Simulation summary

compound & symmetry & case & functional & remark & mean distance between the dopant and its 9 nearest neighbours [angstrom] \\
\hline
LiLa$_2$FeO$_6$ & R$\bar{3}$ & Zr-on-La substitution, 1 in every 8 substituted & r2SCAN & not the ground state; doubtful: the result may have an error that comes from the set-up or the analysis & 2.454 \\